monoclinic HfO2, Ti–vacancy defect pair (Ti_{Hf}–Vac_{O}), charge +1, spin 1/2, on the O site with 3 Hf at a mean 2.08 Å, about C1 symmetry, nucleus: O with 1 Ti at 2.02 Å and 3 Hf at 2.14 to 2.23 Å, 2.02 Å from the atom with the most spin by DD-PBE0 on HSE06 geometries => ¹⁷O isotropic hyperfine coupling constant -1.01 MHz, ¹⁷O axial hyperfine parameter b with A∥ = a + 2b -2.90 MHz, electric quadrupole interaction constant eQV_zz/h of O-17 -0.72 MHz, Voronoi atomic spin population ρ 0.017 electrons
alpha-quartz SiO2 (space group P3221), Al on Si's site next to C on Si's site, charge +1, spin 1, about C1 symmetry, nucleus: O with 1 Si at 1.61 Å and 1 Al at 1.69 Å, 3.37 Å from the atom with the most spin by PBEsol on HSE06 geometries => ¹⁷O isotropic hyperfine coupling constant -4.71 MHz, ¹⁷O axial hyperfine parameter b with A∥ = a + 2b -9.48 MHz, electric quadrupole interaction constant eQV_zz/h of O-17 -2.91 MHz, Voronoi atomic spin population ρ 0.132 electrons
alpha-Al2O3 (space group R-3c), Cu on Al's site, charge +1, spin 1/2, about C1 symmetry, nucleus: O with 3 Al at 1.87 to 1.99 Å and 1 Cu at 1.92 Å, 1.92 Å from the atom with the most spin by PBEsol on HSE06 geometries => ¹⁷O isotropic hyperfine coupling constant -28.2 MHz, ¹⁷O axial hyperfine parameter b with A∥ = a + 2b -18.4 MHz, electric quadrupole interaction constant eQV_zz/h of O-17 -5.85 MHz, Voronoi atomic spin population ρ 0.108 electrons